DFT results

Within MACE-MPA-0 (machine-learned potential), La3CuGe3 (space group Imm2, orthorhombic) is found to have a wavenumber of the lowest-lying optical phonon at the Brillouin zone centre (negative if imaginary) of 45.30 cm^-1.
Within MACE-MPA-0 (machine-learned potential), ZrSeH2 (space group R3m, rhombohedral) is found to have a wavenumber of the lowest-lying optical phonon at the Brillouin zone centre (negative if imaginary) of 157.7 cm^-1.